Computed values

HgNp2I6 (P-31m); r²SCAN+rVV10; per-atom electron population of the occupied Hg(5d) states: 10; mercury 5d band centre (filled states only, valence band top at zero): -4.83 eV; per-atom electron population of the occupied Np(6d) states: 1.9; per-atom electron population of the occupied Np(5f) states: 4.2; neptunium 5f band centre (filled states only, valence band top at zero): -0.77 eV; per-atom electron population of the occupied I(5p) states: 5.2
MnSb$_{2}$O$_{6}$ (C2/m, monoclinic); r²SCAN+U; per-atom electron population of the occupied O(2p) states: 5.1; O 2p-band center vs. E$_{F}$ (occupied states): -4.67 eV
SrPd$_{4}$CuSn$_{2}$ (R-3m, rhombohedral); DFT (r2SCAN); per-atom electron population of the occupied Pd(4d) states: 9.4; Pd 4d-band center vs. E$_{F}$ (occupied states): -3.21 eV; per-atom electron population of the occupied Cu(3d) states: 9.8; Cu 3d-band center vs. E$_{F}$ (occupied states): -2.45 eV; per-atom electron population of the occupied Sn(5s) states: 1.4; Sn 5s-band center vs. E$_{F}$ (occupied states): -7.98 eV
Mg4Au3Ga (P4/mmm); DFT (r2SCAN); per-atom electron population of the occupied Au(5d) states: 9.8; Au 5d-band center vs. E$_{F}$ (occupied states): -5.13 eV; per-atom electron population of the occupied Ga(4s) states: 1.6; Ga 4s-band center vs. E$_{F}$ (occupied states): -6.05 eV; per-atom electron population of the occupied Ga(4p) states: 2.9; Ga 4p-band center vs. E$_{F}$ (occupied states): -3.02 eV
V3Rh6Ga (P21/m); DFT (r2SCAN); per-atom electron population of the occupied V(3d) states: 3.7; V 3d-band center vs. E$_{F}$ (occupied states): -2.33 eV; per-atom electron population of the occupied Rh(4d) states: 8.3; Rh 4d-band center vs. E$_{F}$ (occupied states): -3.19 eV; per-atom electron population of the occupied Ga(4s) states: 1.1; Ga 4s-band center vs. E$_{F}$ (occupied states): -7.70 eV
Zn$_{2}$SnGeN$_{4}$ (Pmn2$_{1}$, orthorhombic); DFT (r2SCAN); per-atom electron population of the occupied Zn(3d) states: 10; zinc 3d band centre (filled states only, valence band top at zero): -5.41 eV; per-atom electron population of the occupied Sn(5s) states: 1.0; tin 5s band centre (filled states only, valence band top at zero): -8.61 eV; per-atom electron population of the occupied Sn(5p) states: 1.2; tin 5p band centre (filled states only, valence band top at zero): -4.11 eV
InSn$_{3}$Se$_{4}$ (P4/mmm, tetragonal); r²SCAN+rVV10; per-atom electron population of the occupied Se(4p) states: 4.5; Se 4p-band center vs. E$_{F}$ (occupied states): -3.58 eV
Y$_{2}$ThSi$_{4}$ (Immm, orthorhombic); DFT (r2SCAN); per-atom electron population of the occupied Si(3p) states: 2.8; Si 3p-band center vs. E$_{F}$ (occupied states): -3.65 eV
C$_{21}$H$_{17}$NO (P2$_{1}$, monoclinic); r²SCAN+rVV10; per-atom electron population of the occupied C(2p) states: 2.8; carbon 2p band centre (filled states only, valence band top at zero): -4.64 eV; per-atom electron population of the occupied H(1s) states: 0.7; hydrogen 1s band centre (filled states only, valence band top at zero): -5.52 eV; per-atom electron population of the occupied O(2p) states: 4.7; oxygen 2p band centre (filled states only, valence band top at zero): -2.75 eV
Li$_{2}$ThSb$_{2}$ (P-3m1, trigonal); r²SCAN+rVV10; per-atom electron population of the occupied Th(6d) states: 2.5; per-atom electron population of the occupied Th(5f) states: 0.5; thorium 5f band centre (filled states only, valence band top at zero): -0.96 eV; per-atom electron population of the occupied Sb(5s) states: 1.6; antimony 5s band centre (filled states only, valence band top at zero): -8.48 eV; per-atom electron population of the occupied Sb(5p) states: 4.1
Fe$_{2}$Mo$_{3}$O$_{12}$ (P-1, triclinic); r²SCAN+U; per-atom electron population of the occupied Fe(3d) states: 5.6; iron 3d band centre (filled states only, valence band top at zero): -5.56 eV; per-atom electron population of the occupied Mo(4d) states: 3.3; molybdenum 4d band centre (filled states only, valence band top at zero): -3.80 eV; per-atom electron population of the occupied O(2p) states: 4.8; oxygen 2p band centre (filled states only, valence band top at zero): -2.29 eV
Ti$_{2}$Cr$_{4}$Ga$_{3}$C$_{3}$ (C2/c, monoclinic); DFT (r2SCAN); per-atom electron population of the occupied Ti(3d) states: 2.8; Ti 3d-band center vs. E$_{F}$ (occupied states): -2.84 eV; per-atom electron population of the occupied Cr(3d) states: 5.0; Cr 3d-band center vs. E$_{F}$ (occupied states): -2.72 eV; per-atom electron population of the occupied Ga(4s) states: 1.1; Ga 4s-band center vs. E$_{F}$ (occupied states): -6.78 eV